Calculated properties

Within r2SCAN+rVV10, a (331)-oriented Cl6 Cs2 Ir1 surface in #225 (outermost layer 2 Cl, subsurface CsCl, from the bulk band edges) is found to have an electron affinity of 6.05 eV.

Within r²SCAN, a (01-12)-oriented F6 Pb1 Pt1 surface in #166 (outermost layer F, subsurface 2 F) is found to have an E_surf of 0.44 J m⁻².